Simulation summary

r2SCAN+rVV10 run on Cs8CmO6 [P-1] finished: m_e* = 8.00 m_0
r2SCAN+rVV10 run on PtBr2Cl2 [#65] finished: m_e* = 0.61 m_0
r2SCAN+U run on CdGaWO5 [#15] finished: m_e* = 0.46 m_0
r2SCAN+rVV10 run on Rb2ZnBr4 [Pnma] finished: m_e* = 0.38 m_0
r2SCAN run on Na2CaPuF8 [#119] finished: m_e* = 46.00 m_0
r2SCAN+rVV10 run on NaTl2InCl4 [#10] finished: m_e* = 0.50 m_0
r2SCAN run on AuAsF6 [#216] finished: m_e* = 0.58 m_0
r2SCAN+rVV10 run on Ruddlesden-Popper Ba3Zr2S7 [#136] finished: m_e* = 0.35 m_0
r2SCAN+rVV10 run on Ba2AgAlS4 [#14] finished: m_e* = 0.51 m_0
r2SCAN+rVV10 run on K3Ag3MgBr8 [#166] finished: m_e* = 0.33 m_0
r2SCAN+rVV10 run on LiLaSe2 [R-3m] finished: m_e* = 0.52 m_0
r2SCAN+U run on ZnMnO2 [#33] finished: m_e* = 0.29 m_0
r2SCAN+U+rVV10 run on FeC6O4Cl2·3H2O [#15] finished: m_e* = 7.20 m_0
r2SCAN+rVV10 run on (H3O)Cl [#160] finished: m_e* = 0.43 m_0
r2SCAN run on Li2BiSbSe4 [#10] finished: m_e* = 0.23 m_0
r2SCAN+rVV10 run on Ba2Bi2O2Te3 [C2/m] finished: m_e* = 0.33 m_0
r2SCAN run on Y6MnGe2S14 [#143] finished: m_e* = 3.20 m_0
r2SCAN run on ordered LiVSe1.5S0.5 [#156] finished: m_e* = 2.20 m_0
r2SCAN run on BiTi4S8 [#5] finished: m_e* = 1.40 m_0
r2SCAN+rVV10 run on C8H7N3O4 [#2] finished: m_e* = 5.70 m_0
r2SCAN run on Ba2NdBiO6 [C2/m] finished: m_e* = 0.44 m_0
r2SCAN run on BaCO3 [Pmmn] finished: m_e* = 2.00 m_0
r2SCAN+rVV10 run on Cs2La2US6 [#12] finished: m_e* = 7.00 m_0
r2SCAN+rVV10 run on antimonselite (Sb2Se3) finished: m_e* = 0.40 m_0; vs measured: electron mass = 2.2 m_e